{"formula": "Cd1 N4 W2 Zn1", "sg": "P3m1", "xc": "r2SCAN+rVV10", "volumetric mass density [g/cm^3]": 11.18, "energy above the convex hull of competing phases [meV per atom]": 118, "crystal binding energy relative to isolated atoms [eV atom⁻¹]": 5.23, "density of states at the Fermi level [per eV per atom]": 0.16}
{"formula": "Sc2MgB6", "sg": "Cmmm", "xc": "DFT-r2SCAN", "volumetric mass density [g/cm^3]": 3.35, "energy above the convex hull of competing phases [meV per atom]": -1, "crystal binding energy relative to isolated atoms [eV atom⁻¹]": 5.88, "density of states at the Fermi level [per eV per atom]": 0.17}
{"formula": "Co1 Pt1", "sg": "Pmma", "xc": "DFT-r2SCAN", "volumetric mass density [g/cm^3]": 15.79, "energy above the convex hull of competing phases [meV per atom]": 6, "crystal binding energy relative to isolated atoms [eV atom⁻¹]": 5.34, "density of states at the Fermi level [per eV per atom]": 0.66, "measured": "Co1 Pt1 (P4/mmm): density = 15.5 g/cm³ (equiatomic permanent-magnet alloy)"}
{"formula": "Al2 Cu13 S16 Sn1", "sg": "I-42m", "xc": "DFT-r2SCAN", "volumetric mass density [g/cm^3]": 4.35, "energy above the convex hull of competing phases [meV per atom]": 9, "crystal binding energy relative to isolated atoms [eV atom⁻¹]": 3.88, "density of states at the Fermi level [per eV per atom]": 0.74}
{"formula": "Ni2Be", "sg": "I4/mcm", "xc": "DFT-r2SCAN", "volumetric mass density [g/cm^3]": 7.55, "energy above the convex hull of competing phases [meV per atom]": 88, "crystal binding energy relative to isolated atoms [eV atom⁻¹]": 4.59, "density of states at the Fermi level [per eV per atom]": 0.64}
{"formula": "Rb4Cu6O5", "sg": "P-62c", "xc": "r2SCAN+U", "volumetric mass density [g/cm^3]": 4.69, "energy above the convex hull of competing phases [meV per atom]": 23}
{"formula": "Cd3 Ge1 Li2 S1 Se2 Te3", "sg": "P1", "xc": "r2SCAN+rVV10", "volumetric mass density [g/cm^3]": 5.11, "energy above the convex hull of competing phases [meV per atom]": 39, "crystal binding energy relative to isolated atoms [eV atom⁻¹]": 2.97}
{"formula": "Ba1 Cu1 O4 V1", "sg": "P21", "xc": "r2SCAN+U", "volumetric mass density [g/cm^3]": 4.73, "energy above the convex hull of competing phases [meV per atom]": 58}
{"formula": "Cu1 La1 Se1 Te1", "sg": "P21/c", "xc": "r2SCAN+rVV10", "volumetric mass density [g/cm^3]": 6.86, "energy above the convex hull of competing phases [meV per atom]": -10, "crystal binding energy relative to isolated atoms [eV atom⁻¹]": 4.81}
{"formula": "Br1 Ca1 Cs1 I3 Na1", "sg": "Pmc21", "xc": "DFT-r2SCAN", "volumetric mass density [g/cm^3]": 3.88, "energy above the convex hull of competing phases [meV per atom]": 14, "crystal binding energy relative to isolated atoms [eV atom⁻¹]": 3.11}
{"formula": "NaAsS2", "sg": "Cc", "xc": "r2SCAN+rVV10", "volumetric mass density [g/cm^3]": 2.93, "energy above the convex hull of competing phases [meV per atom]": -44, "crystal binding energy relative to isolated atoms [eV atom⁻¹]": 3.31, "measured": "NaAsS2 (monoclinic, P21/c): density = 2.86 g/cm³ (directly measured density)"}
{"formula": "Be2 Cu1 O3", "sg": "P42/mmc", "xc": "r2SCAN+U", "volumetric mass density [g/cm^3]": 4.45, "energy above the convex hull of competing phases [meV per atom]": 29}
{"formula": "CsKrF3", "sg": "Cmmm", "xc": "DFT-r2SCAN", "volumetric mass density [g/cm^3]": 4.08, "energy above the convex hull of competing phases [meV per atom]": 115, "crystal binding energy relative to isolated atoms [eV atom⁻¹]": 1.82}
{"formula": "LiInSb4", "sg": "Pnma", "xc": "DFT-r2SCAN", "volumetric mass density [g/cm^3]": 5.30, "energy above the convex hull of competing phases [meV per atom]": 60, "crystal binding energy relative to isolated atoms [eV atom⁻¹]": 2.55}
{"formula": "Be1 Mo1 N2", "sg": "P63mc", "xc": "r2SCAN+rVV10", "volumetric mass density [g/cm^3]": 6.31, "energy above the convex hull of competing phases [meV per atom]": -80, "crystal binding energy relative to isolated atoms [eV atom⁻¹]": 5.84}
{"formula": "B6 Gd1 Mg1 Ru1", "sg": "Pmma", "xc": "DFT-r2SCAN", "volumetric mass density [g/cm^3]": 6.43, "energy above the convex hull of competing phases [meV per atom]": 40, "crystal binding energy relative to isolated atoms [eV atom⁻¹]": 5.99, "density of states at the Fermi level [per eV per atom]": 0.21}